DFT results

DD-PBE0 on HSE06 geometries run on rutile GeO2 [P42/mnm], Ga on Ge's site next to a vacancy of O, charge 0, spin 1/2, about Cs symmetry, nucleus: Ga with 5 O at 1.86 to 1.95 Å, part of the defect, 2.95 Å from the atom with the most spin (remark: this charge is never the stable one) finished: e²qQ/h for ⁶⁹Ga = 25.1 MHz, Voronoi spin population of the atom = 0.079 electrons
HISS run on substitutional N on the O site near the interface of Al2O3 on Al0.25Ga0.75N(0001), 1.0 Å into the amorphous Al2O3 from interface 1, the Ga face, (0001), of Al0.25Ga0.75N against Al2O3, at a site bonded to 2 Al + 1 Ga, Fermi level at the VBM of Al0.25Ga0.75N, against N2 molecules and O2 molecules (remark: one site in one model; the defect moves or rebonds away from this site; not converged with the cell's size; not checked against measurements) finished: defect formation energy in charge state +5 = -0.42 eV
r2SCAN run on diffusion of molybdenum in bulk ruthenium (remark: this method missed its lab check) finished: migration energy of the substitutional molybdenum–ruthenium vacancy complex = 2.45 eV
DD-PBE0 on HSE06 geometries run on monoclinic ZrO2 [P21/c], Cl on O's site next to F on O's site, charge +1, spin 1/2, on the O site with 3 Zr at a mean 2.09 Å and the O site with 3 Zr at a mean 2.09 Å, about C1 symmetry, nucleus: Zr with 5 O at 2.11 to 2.21 Å, 1 F at 2.30 Å and 1 Cl at 2.45 Å, with the most spin (remark: hardly checked against measurements for such a metal; the orbital term is left out, and may be large; the isotropic part lacks core polarization) finished: ⁹¹Zr anisotropic hyperfine coupling constant b (A∥ = a + 2b) = 13.2 MHz
HISS run on o-HfO2 [Pca21, #29], W_Hf, spin state with total moment 2 μB for defect charge 0 and 3 μB for defect charge -1 (remark: a lower electronic state was found; such barriers missed their lab check, and real ones can be far lower) finished: ΔEb for electron capture, q = 0 (classical, from potential energy curves along the configuration coordinate) = 0.00 eV, nonradiative electron capture barrier in the Marcus approximation, charge state 0 before capture = 0.00 eV
r²SCAN+rVV10 run on hydrogenated amorphous silicon carbide (SiC:H) with 42% H (modelled as Si40C44H60), reaction Si-CH3 + H2S → Si-SH + CH4 of one molecule with one Si-CH3 bond, at one 1.86 Å bond picked as typical, with the attacked Si bonded to 4 C, and the leaving C to 3 H and 1 Si at angles of 107°, 113° and 114° to the bond, with the molecule beside it, before it reacts (remark: the glass is a bond-switching model) finished: net charge on the attacked Si by Bader partitioning = 2.75 e, partial charge (Bader) on the leaving C = -0.77 e, Bader charge on the S atom of the molecule = 0.06 e, AIM charge on the hydrogen atom being transferred = 0.01 e
RPBE//rev-vdW-DF2 run on atomic hydrogen adsorbed on the Si-terminated (10-12) surface of NbSi2 with 7.8 preadsorbed CH3 per nm², slab cell with a surface area of 1.53 nm² (remark: the same calculation in rev-vdW-DF2 missed its lab check on clean surfaces; the surface itself rearranges; may include a further rebuilding of the surface) finished: H2(g)-referenced formation energy = -0.47 eV, change in E_ads with respect to the pristine surface (positive = less strongly bound) = -0.15 eV
r2SCAN run on a-InZnO (In:Zn = 2:1), In atom (bonded to 5 O and 1 H; to 6 O without the defect; 2.16 Å from the defect) at an O vacancy holding two H (charge 0; as two H on metals; the missing O was bonded to 4 In; nearest metals In at 2.1 Å, In at 2.3 Å, In at 2.4 Å, In at 2.8 Å and Zn at 3.7 Å) (remark: such values missed their lab check, which had only other elements; a learned potential made the glass; the sign means little, as η is near 1) finished: ¹¹⁵In quadrupolar coupling constant C_Q = -272 MHz, electric-field-gradient (EFG) asymmetry η = 0.95
HSE06 ΔSCF on r²SCAN geometries run on amorphous oxide with a metal composition of In:Ga:Zn = 5:1:3, In atom (neighbours O at 2.04, 2.20, 2.21, 2.35 and 2.43 Å; H at 1.89 Å; nearest metal Zn at 3.18 Å; 1.89 Å from the defect) at an O vacancy with one H 3.7 Å away (charge +1; as H on metal; the missing O was bonded to 3 In and 1 Zn; the metals nearest to the vacant site are Zn at 1.6 Å, In at 2.1 Å, In at 2.6 Å, Zn at 3.0 Å and In at 3.0 Å) (remark: not checked against measurements; a learned potential made the glass; without the cell's charged background, about 0.2 eV higher per unit of positive charge) finished: In 3d BE shift vs. mean In BE of the defect-free film = 0.13 eV
r2SCAN run on sapphire (Al2O3), C_O-V_O, spin-polarized, total moment 1 μB at charge state -1 and 0 μB at charge state -2, not the lowest-energy structure but a metastable one at charge state -1 (remark: such values missed their lab check) finished: lattice relaxation energy in charge state -1, starting from the relaxed structure of charge state -2 = 1.28 eV, Huang–Rhys S of the final charge state -1 after a vertical transition at the geometry of charge state -2 = 20, ħΩ (charge -1, -1/-2 configuration coordinate) = 54 meV, lattice relaxation energy in charge state -2, starting from the relaxed structure of charge state -1 = 1.35 eV, Huang–Rhys S of the final charge state -2 after a vertical transition at the geometry of charge state -1 = 20, ħΩ (charge -2, -1/-2 configuration coordinate) = 58 meV
r2SCAN run on fluorite CeO2, Fe_i (remark: a lower state may be missing) finished: unpaired electron count at charge +5 = 3, unpaired electron count at charge +3 = 1, unpaired electron count at charge +2 = 4, unpaired electron count at charge +1 = 3, m_loc(Fe), q = +5, PAW-sphere projection = 2.35 μ_B, m_loc(Fe), q = +3, PAW-sphere projection = 1.00 μ_B
LAK on r²SCAN geometries run on a-GaZnO (Ga:Zn = 1:2), Ga atom (bonded to 4 O; 3.92 Å from the defect) at an O vacancy with one H 3.9 Å away (charge -1; as H on metal; the missing O was bonded to 4 Zn; the metals nearest to the vacant site are Zn at 1.6 Å, Zn at 1.8 Å, Zn at 1.9 Å, Zn at 2.1 Å and Zn at 2.9 Å) (remark: such values missed their lab check; a learned potential made the glass; it may ionize in a larger cell; metals trap two of the electrons, and in HSE06 such forms are almost never as stable as charge +1) finished: ⁷¹Ga quadrupole coupling C_Q (eQV_zz/h) = 17.2 MHz
RPBE on r²SCAN geometries run on pristine tungsten (110) surface, one impact of a neutral 25 eV Kr atom, normal incidence, impact parameter 0.87 Å to a topmost W and 0.84 Å to a second W 2.1 Å below the top, T = 0 K, at maximum force on the projectile (remark: not checked against measurements; one trajectory, not a mean) finished: potential energy relative to the slab at rest and the projectile at infinity = 15.89 eV
r²SCAN on HSE06 geometries run on wurtzite GaN, Al_Ga-Ca_Ga, charge +1, spin 1, about C1 symmetry, nucleus: Ca with 4 N at 2.19 to 2.27 Å, part of the defect, 2.27 Å from the atom with the most spin finished: Voronoi spin population of the atom = 0.069 electrons
r²SCAN+rVV10 run on polar orthorhombic (Pca21) ZrO2 with Sr on 6.25% of the cation sites and W on 6.25% of the cation sites, stress-free, one quasi-random Zr28Sr2W2O64 cell finished: ECN of Sr = 6.8, average bond length of Sr = 2.395 Å, ECN of Zr = 6.6, average bond length of Zr = 2.143 Å, ECN of W = 6.1, average bond length of W = 1.961 Å
r²SCAN with a full core hole run on reduced-density amorphous InGaZnO4 (ρ = 5.53 g cm⁻³), O atom (of a hydroxyl; neighbours Zn at 2.05 Å (which has 4 O), In at 2.12 Å (5 O); H at 0.967 Å; 0.97 Å from the defect) at interstitial H (charge +1; as a hydroxyl; nearest metals In at 2.5 Å, Zn at 2.6 Å, Zn at 2.8 Å, Ga at 2.9 Å and Zn at 3.2 Å), 1 eV broadening applied, energy calibrant: measured ZnO peak (remark: not checked against measurements; a learned potential made the glass) finished: O K-edge XAS peak cross-section (1st of 4 peaks) = 1.34 Mb, maximum cross-section σ_max of O K-edge absorption peak 2 of 4 = 0.71 Mb, absolute height of the 3rd of 4 oxygen K-edge absorption peaks = 0.68 Mb, σ_abs at the 4th of 4 O K-edge maxima = 0.41 Mb
r2SCAN run on amorphous oxide with a metal composition of In:Ga:Zn = 1:3:6, O atom (neighbours Zn at 1.90 Å (which has 4 O), Zn at 1.97 Å (4 O), Zn at 2.00 Å (4 O), Zn at 2.09 Å (5 O); 3.06 Å from the defect) at an O vacancy with one H 4.0 Å away (charge -1; as H on metal; the missing O was bonded to 2 Ga and 2 Zn; the metals nearest to the vacant site are Ga at 1.3 Å, Zn at 1.8 Å, Zn at 2.0 Å, Zn at 3.1 Å and Ga at 3.6 Å) (remark: not checked against measurements; a learned potential made the glass; metals trap two of the electrons, and in HSE06 such forms are almost never as stable as charge +1; includes a lasting rearrangement of the glass; without the cell's charged background, about 0.2 eV higher per unit of positive charge; with the core hole its sign may differ) finished: O 1s BE shift (initial state only) vs. mean O BE of the defect-free film = -0.06 eV, O 1s binding energy shift without final-state effects, relative to the same atom in the absence of the defect = 0.80 eV
r²SCAN+rVV10 run on unsupported (001) nanosheet comprising 6 cationic layers of m-ZrO2 (P21/c), 1 Sn_Zr in a bare 2×1 cell of 54 Å², dopants in the first cation layer (remark: not checked against measurements; the k-mesh can miss a band edge) finished: depth of the valence band maximum below the vacuum level of the face near the dopants = 8.30 eV, IP (far surface) = 8.03 eV, depth of the conduction band minimum below the vacuum level of the face near the dopants = 4.63 eV, EA (far face) = 4.36 eV, theoretical band gap (counting any surface states) = 3.7 eV
r2SCAN run on Mg impurity at the Σ7 (321)[-111] symmetric tilt grain boundary of face-centered cubic Rh, one solute per 0.81 nm² of boundary area (remark: this method missed its lab check) finished: segregation energy at the most stable site, relative to a substitutional site in bulk Rh (negative = favorable segregation) = -0.18 eV
HSE06 ΔSCF on r²SCAN+rVV10 geometries run on α-cristobalite SiO2(101) slab with single (Q3) silanols at a coverage of 4.9 nm⁻², O atom (in C13H17O4Zr; bonded to 2 O) of the adsorbed product of the step O-Zr(MeCp)2(OMe)* + O3 → O-Zr(MeCp)(OMe)(MeCpO3)* (earlier: Zr(MeCp)2Me(OMe) binds at O-H and loses Me as CH4), at a coverage of 0.61/nm² (remark: not checked against measurements; the product may have lower forms; less sure, as electrons probably drifted into a level that the hole pulls down) finished: oxygen 1s core-level binding-energy shift relative to O bonded to 2 O in gaseous O3 = -6.86 eV
HSE06 on r²SCAN geometries run on a-GaZnO (Ga:Zn = 1:1), O atom (bonded to 1 Ga and 2 Zn; 3.82 Å from the defect) at an O vacancy (charge +2; the missing O was bonded to 2 Ga and 1 Zn; nearest metals Ga at 2.0 Å, Ga at 2.1 Å, Zn at 2.5 Å, Ga at 3.3 Å and Ga at 3.4 Å) (remark: such values missed their lab check; a learned potential made the glass) finished: C_Q (e²qQ/h) of ¹⁷O = 5.00 MHz
HSE06 run on ordered Hf0.5Zr0.5O2 [Pc, #7], Si_Hf, spin state with total moment 1 μB for defect charge +1 and 0 μB for defect charge 0 (remark: it has rearranged away from the named sites; such barriers missed their lab check, and real ones can be far lower) finished: ΔEb for electron capture, q = +1 (classical, from potential energy curves along the configuration coordinate) = 1.36 eV
r²SCAN ΔSCF on r²SCAN+rVV10 geometries run on bare Si(100), with buckled dimers (p(2×2)), C atom (in C4H10N; bonded to 3 H and C; one of 2 alike) of reacted SiH2(NEt2)2 (split into C4H12NSi (on Si) and C4H10N (on Si)), coverage 0.42 per nm² (remark: not checked against measurements; other products may be lower) finished: ΔEB(C 1s) versus C bonded to 3 H and C in H2Si(NEt2)2 vapour = -0.70 eV, initial-state part of the C 1s shift (relative to C bonded to 3 H and C in gaseous SiH2(NEt2)2) = 0.74 eV, final-state (screening) part of the C 1s shift (relative to C bonded to 3 H and C in gaseous SiH2(NEt2)2) = -1.44 eV
PBEsol run on TiN [Fm-3m], A step (close-packed, with a square microfacet) on the Ti-ended (111) surface, unreconstructed, one layer high, from the vicinal (112) surface with terraces 6.9 Å wide, second lowest-energy edge termination in PBEsol at midway chemical potentials, whose least coordinated atom is Ti with 3 neighbours, with 0.33 more N atoms per period than the crystal and its terraces would have, mean over the Ti atoms with 3 neighbours within 2.53 Å finished: z − z_bulk (z along the outward normal of the vicinal surface) = -0.15 Å, average change from bulk in the lengths of bonds to neighboring atoms = -4.9 %, εd − EF (occupied states only) = -2.65 eV